We ran r2SCAN ΔSCF on an O atom (of a hydroxyl; neighbours Zn at 2.15 Å (which has 4 O), In at 2.22 Å (6 O), Zn at 2.33 Å (5 O); H at 0.968 Å; 0.97 Å from the defect) at interstitial H (charge -1; as a hydroxyl; nearest metals Zn at 2.5 Å, Zn at 2.8 Å, In at 2.8 Å, In at 2.8 Å and Zn at 2.8 Å) in amorphous InGaZnO_x (In/Ga/Zn molar ratio 5/1/3) (remark: a learned potential made the glass; it may ionize in a larger cell; metals trap two of the electrons, and in HSE06 such forms are almost never as stable as charge +1; includes a lasting rearrangement of the glass; without the cell's charged background, about 0.2 eV higher per unit of positive charge) and found that its core-level O 1s binding-energy shift (relative to its element's mean in the defect-free film) is 1.16 eV.
We ran PBEsol + Kubo-Greenwood on Pt randomly substituted for Cu in copper dialuminide (CuAl$_{2}$) (space group No. 140) (36% of Cu sites, equivalent to 11.9 per 100 total lattice sites, no thermal vibrations, isotropic average) and found that its residual resistivity is 16.5 μΩ cm and its residual resistivity per defect concentration is 1.4 μΩ cm per % of sites.
When an isolated 2.95 nm thick (001) slab of niobium monoarsenide (NbAs) (space group No. 109) (20 atomic layers thick, inequivalent surfaces, Nb-terminated top covered by an ordered hydrogen overlayer at 8.3 atoms nm⁻²) is calculated with r²SCAN (remark: magnetic here, unlike the bulk, perhaps spuriously; not relaxed again in its lowest spin state), the relaxed interlayer spacing (layers 1 and 2 from the top) is 0.922 Å, the relaxed interlayer spacing (layers 2 and 3 from the top) is 1.971 Å and the relaxed interlayer spacing (layers 3 and 4 from the top) is 0.979 Å.
When manganese substituting for indium in bixbyite diindium trioxide (space group No. 206) (In(C2) site, +1 charge state, 3 unpaired electrons, without free-carrier scattering) is calculated with PBEsol (partly with r2SCAN force constants) + T-matrix and Boltzmann transport (remark: the same calculation in r2SCAN missed its lab check on dopants that give free carriers; the defect's scattering is probably a little low; leaves out scattering by the defect's spin or reorientation), the lattice thermal conductivity at 300 K (1e17 defects/cm³) is 12.8 W/(m K), the lattice thermal conductivity at 300 K (1e18 defects/cm³) is 12.8 W/(m K), the lattice thermal conductivity at 300 K (1e19 defects/cm³) is 12.7 W/(m K), the lattice thermal conductivity at 300 K (1e20 defects/cm³) is 11.8 W/(m K) and the lattice thermal conductivity at 300 K (1e21 defects/cm³) is 8.52 W/(m K).
We ran PBE0-D3(BJ) on r2SCAN+rVV10 geometries on the reaction Ge-Se + HBr → Ge-Br + H-Se of one molecule with one Ge-Se bond in vitreous GeSe$_{2}$ (at one 2.51 Å bond picked as typical, with the attacked Ge bonded to 3 Se and 1 Ge, and the leaving Se to 3 Ge at angles of 105° and 111° to the bond) (remark: barely checked against measurements; a learned potential made the glass; probably about 0.2 eV too low, to judge by coupled cluster on molecules; the highest of 2 saddles; a higher saddle may lie on the way) and found that its transition-state energy (relative to the free gas and the empty glass) is 0.83 eV and its activation barrier (from the molecule's lowest state beside the bond) is 1.41 eV.
We ran r2SCAN+rVV10 on the etch step (*N)2SiF2 + HF(g) + H2O(g) → (*N)SiF3 + *NH + H2O(g) (HF breaking the Si-N back bond, with H2O as the proton's relay; once the site has reacted with 1 HF; the site also has a dative bond to *NH2) on β-Si3N4(0001) with 6.0 NH2 and 6.0 NH per nm² (1.50 nm² cell) (remark: not checked against measurements; other bonds change too) and found that its reaction energy (from the separated reactants to the separated products, at the best site found) is -1.63 eV.
We ran rev-vdW-DF2 on the reaction Ru(C2H5)Cp(CO)2* → Ru(C2H4)Cp(CO)2* + H* on Ru(10-15) precovered with 4.1 C2H5 per nm² (1.69 nm² cell) (remark: this method missed its lab check on clean surfaces' barriers; it binds differently on the clean surface) and found that its energy of the transition state less that on the clean surface, both relative to the gas is 1.37 eV.
We ran RPBE//rev-vdW-DF2 on the reaction Ni(CH2CHCH2)(Cp)* → Ni(cyclo[CCHCHCHCH])(CH2CHCH2)* + H* on Al/Ni-terminated NiAl(110) precovered with 5.3 CH3 per nm² (periodic surface cell of 0.94 square nanometres) (remark: the reactant is unbound in this method, so this means little) and found that its activation barrier from the adsorbed reactant is 1.50 eV.
We ran r2SCAN molecular dynamics on the recoil ejection of SiBr from the surface of Si(111) with singly terminated top-layer atoms (2.6 per nm² carrying Br instead of H, any others keeping H) (18.73 eV center-of-mass recoil of SiBr along the outward normal, with its Si atom 2.25 Å below the highest atom and 3 Si-Si bonds to the substrate, cell area 1.15 nm², T = 0 K, one trajectory) and found that its magnetic moment within the SiBr's atomic spheres (at 9.1 fs) is 0.00 μB, its magnetic moment within the SiBr's atomic spheres (at 18.58 fs) is 0.00 μB, its magnetic moment within the SiBr's atomic spheres (at 28.37 fs) is 0.00 μB, its magnetic moment within the SiBr's atomic spheres (at 38.53 fs) is 0.22 μB, its magnetic moment within the SiBr's atomic spheres (at 50.91 fs) is 0.14 μB and its magnetic moment within the SiBr's atomic spheres (at 62.08 fs) is 0.15 μB.
We ran DD-PBE0 on HSE06 geometries on La on Zr's site next to Ta on Zr's site in monoclinic ZrO2 (space group P21/c) (charge +1, spin 1/2, about C1 symmetry, nucleus: Zr with 7 O at 2.01 to 2.71 Å, 2.71 Å from the atom with the most spin) (remark: a lower, rearranged state exists) and found that its net spin on the atom (in its Voronoi cell) is -0.012 electrons.
We ran r2SCAN on PBEsol geometries on Mg randomly substituted for Ir in iridium (Ir) (space group No. 225) (12.0 defects per 100 lattice sites) and found that its density of states at the Fermi level is 0.81 states/(eV atom).
When Cr migration by the interstitial mechanism in rutile GeO2 (space group P42/mnm) (path: the lowest for long-range travel along one line, charge +3) is calculated with HSE06 (remark: a rival form or path lies close; not checked against measurements), the migration volume (positive if pressure raises the barrier) is 0.3 Å³.
We ran ωB97M-V/SMD//B3LYP-D4 on Ge–O bond cleavage in Ge(SiH$_{3}$)$_{3}$-OH (a cluster model of SiGe) by HF$_{2}$⁻ in aqueous solution (3 extra explicit H2O, [etchant] = 1 M, associative pathway) (remark: this method missed its lab check) and found that its gas-phase electronic part of the Gibbs energy barrier at 25 °C is -20.9 kJ/mol, its continuum solvation part of the Gibbs energy barrier at 25 °C is 24.2 kJ/mol, its zero-point part of the Gibbs energy barrier at 25 °C is -7.0 kJ/mol, its thermal enthalpy part of the Gibbs energy barrier at 25 °C is 3.0 kJ/mol and its entropic (-TΔS) part of the Gibbs energy barrier at 25 °C is 46.9 kJ/mol.
We ran r²SCAN on tungsten substituting for carbon in silicon carbodiimide nitride (Si$_{2}$CN$_{4}$) (space group No. 41) and found that its distance from the W atom to its nearest neighbour, N (charge -4) is 1.81 Å and its displacement of the W atom from the lattice site (charge -4) is 1.57 Å.
When Si on C's site in NbC (space group Fm-3m) is calculated with optB86b-vdW on r2SCAN geometries (remark: not checked against measurements), the solution energy (against bulk Si and diamond) is 3.19 eV.
When a Ga atom (neighbours O at 1.90, 1.90, 1.95, 1.95 and 1.96 Å; nearest metal Ga at 2.97 Å; 3.22 Å from the defect) at interstitial H (charge +1; as a hydroxyl; nearest metals Ga at 2.5 Å, Ga at 2.5 Å, Ga at 2.7 Å, Ga at 2.9 Å and Ga at 3.1 Å) in amorphous Ga2O3 is calculated with HSE06 ΔSCF on r2SCAN geometries (remark: not checked against measurements; a learned potential made the glass; without the cell's charged background, about 0.2 eV higher per unit of positive charge), the core-level Ga 2p binding-energy shift (relative to its element's mean in the defect-free film) is 0.22 eV.
We ran r2SCAN+rVV10 on r2SCAN geometries on interstitially incorporated Ag in amorphous InGaZnO$_{4}$ (total charge +1, sample mean over the set of cells) (remark: not checked against measurements; a learned potential made the glass) and found that its barrier to migrate 10 Å from its lowest site is 1.94 eV.
When gaseous LaBr2 (name: lanthanum dibromide) is calculated with G0W0@ωB97X-D3(BJ)//ωB97X-D3(BJ) (remark: not checked against measurements), the binding energy of occupied level 7 (counted from the highest, with levels of like energy grouped) is 22.9 eV, the binding energy of occupied level 8 (counted from the highest, with levels of like energy grouped) is 26.4 eV, the binding energy of occupied level 9 (counted from the highest, with levels of like energy grouped) is 26.8 eV and the binding energy of occupied level 10 (counted from the highest, with levels of like energy grouped) is 26.9 eV.
We ran LAK on r2SCAN geometries on an O atom (bonded to 3 In and 1 Zn; 3.11 Å from the defect) at an O vacancy (charge +2; the missing O was bonded to 3 In; nearest metals In at 2.5 Å, In at 2.6 Å, In at 2.6 Å, In at 3.4 Å and In at 3.4 Å) in amorphous InZnO_x (In/Zn = 5/1) (remark: such values missed their lab check; a learned potential made the glass) and found that its quadrupole coupling C_Q of ¹⁷O is 3.00 MHz.
When the reaction NH3(g) → NH2* + H* (dissociative adsorption; NH2 goes to the Ga atom and H to the N atom) at two bonded surface atoms (bare Ga and bare N) on bare GaN (10$\bar{1}$0) slab subjected to −1.5% in-plane strain (1.28 nm² simulation cell) is calculated with r2SCAN+rVV10 (remark: not checked against measurements; a state may be no true minimum), the reaction energy (from the separated reactants to the product) is -2.00 eV.
We ran HSE06 on an N vacancy near the interface of pseudomorphic Al0.5Ga0.5N on GaN(0001) (6.1 Å into the GaN from interface 2, the N face, (000-1), of GaN against Al0.5Ga0.5N, at a site bonded to 4 Ga, Fermi level at the VBM of GaN, against N2 molecules) (remark: one site in one model; not checked against measurements) and found that its formation energy (charge +3) is 0.13 eV, its formation energy (charge +2) is 0.65 eV, its formation energy (charge +1) is 1.07 eV, its formation energy (charge 0) is 4.17 eV and its formation energy (charge -1) is 7.33 eV.
We ran r2SCAN+rVV10//rev-vdW-DF2 on MoI$_{4}$ adsorbed on Si-terminated Mo$_{3}$Si(110) with 17.7 × 10¹⁴ atoms/cm² of predeposited Si (periodic surface cell of 1.35 square nanometres) (remark: the same calculation in rev-vdW-DF2 missed its lab check on clean surfaces; the surface itself rearranges; the search may have missed a lower arrangement of the layer) and found that its adsorption energy (negative if bound) is -3.16 eV.
When Cd migration by the vacancy mechanism in TiSi2 (space group Fddd) (on Si's site, paired with a vacancy of Si, axes a < b < c) is calculated with r²SCAN (remark: not checked against measurements; activation energies built on it missed their lab check), the migration barrier (within the (001) plane) is 0.99 eV, the upper bound on the migration barrier (in all three dimensions) is 1.26 eV and the top of the highest hop in which the guest moves (above the lowest guest-vacancy pair) is 0.97 eV.
When the antimony-silicon pair (Sb$_{\mathrm{Ge}}$–Si$_{\mathrm{Ge}}$) in alpha-germanium (at the measured lattice, charge +1, C3v symmetry, local vibrational mode: the highest of 2, 2-fold degenerate) is calculated with r²SCAN, the harmonic wavenumber is 390 cm-1, the harmonic wavenumber (64-site cell, one k-point) is 389 cm-1 and the harmonic wavenumber (³⁰Si in place of ²⁸Si at the defect's Si) is 379 cm-1.